Computed values

Formula  Space group  Case  Functional  Result  expt.
monoclinic SnSiO4  Pc, No. 7  under uniaxial strain of +3% in the [010] direction  PBEsol  calculated smallest valence-to-conduction band gap at the same k-point 3.304 eV  -
rutile germanium dioxide  P4_2/mnm, No. 136  -  PBE  length of lattice vector a 4.486 Å; unit-cell edge length c 2.908 Å; ρ_calc 5.938 g/cc; average nearest-neighbor distance ⟨dNN⟩ 1.901 Å; shortest O nearest-neighbour distance 1.901 Å; d_max from O to its first coordination shell 1.948 Å  a = 4.404, c = 2.858 Å (tetragonal), density 6.24 g/cm³ (tetragonal)